DFT results

Compound, System, Method, Remark, "Zero-point energy correction to the forward activation energy, with hydrogen [eV]", ΔZPE of the forward barrier for D [eV], ZPE(transition state) − ZPE(final state) for hydrogen [eV], ΔZPE‡_rev (D) [eV], ΔZPE of reaction for H [eV], ZPE correction to the reaction energy (D) [eV]
"O vacancy near the interface between monoclinic HfO2(001) and amorphous SiO2, HfO2 on top", "0.6 Å into the amorphous SiO2 from interface 1, total charge 0, reaction: the O vacancy + H2 → 2 H on its cations", r2SCAN meta-GGA, "one path at one site in one model; a lower spin state wasn't relaxed; only H's modes are counted, with one too many at the saddle; not checked against measurements", 0.033, 0.023, -0.040, -0.028, 0.073, 0.052
host O atom near the interface of a-HfO2 on a-In2O3, "1.3 Å into the amorphous In2O3 from interface 1, total charge +1, reaction: O-H → H on another O, sought towards the channel's middle", r2SCAN meta-GGA, one path at one site in one model; only H's modes are counted; not checked against measurements, -0.133, -0.094, -0.136, -0.096, 0.003, 0.002
"near-interface regular Zn–O bond, a-HfO2 on a-InGaZn4O7", "1.9 Å into the amorphous InGaZn4O7 from interface 2, total charge 0, reaction: among the atoms of Zn-O + HF, a step that breaks Zn-O, Zn-F, O-Hf, Hf-O and O-H and forms Zn-F, O-Hf, O-H and Hf-O", r2SCAN meta-GGA, one path at one site in one model; a more direct path may be much lower; may include a change elsewhere in the stack; an end point may not be fully relaxed; only H's modes are counted; not checked against measurements, -0.046, -0.033, -0.050, -0.036, 0.004, 0.003
Si2=N• dangling bond near the Si2N2O/Si(001) interface, "4.6 Å into the amorphous Si2N2O from interface 1, total charge 0, reaction: N• + H2 → N-H + H", r2SCAN meta-GGA, one path at one site in one model; only H's modes are counted; not checked against measurements, -0.125, -0.088, -0.069, -0.049, -0.056, -0.039